| formula | case | method | remark | harmonic wavenumber [cm-1] |
|---|---|---|---|---|
| SiO2(101) (α-cristobalite, 4.9 single silanols/nm²) | band of the O-H stretch of hydrogen-bonded OH bonded to Si (the lower in wavenumber of 2 such; one mode per cell) at the reacting site after the step O-Hf(C5H5)(NMe2)2* → O-HfH(C5H5)(NMe2)* + MeN=CH2 (earlier: HfCp(NMe2)3 binds at O-H and loses NMe2 as HNMe2), slab model with a cell area of 1.6 nm² | rev-vdW-DF2 | such values missed their lab check in r2SCAN+rVV10; the product may have lower forms | 3345 |